Calculated properties

Task: estimate the r²SCAN result for the (010) surface of LuHfTaO6 (Pc).
Answer: χ (semilocal DFT) 4.02 eV and depth of the valence band maximum below the vacuum level in semilocal DFT 7.95 eV

Task: estimate the r²SCAN+U result for CuCrMo$_{2}$O$_{8}$ (No. 2).
Answer: G 17 GPa and Young's modulus (Y) 40 GPa

Task: estimate the r²SCAN result for Na2PtCuAl4Si2 (I4/mmm).
Answer: B$_{0}$ 62 GPa

Q: What does r²SCAN give for Pt$_{4}$HgSn$_{7}$H (No. 160) (non-spin-polarized)?
A: The formation energy is -0.32 eV/atom.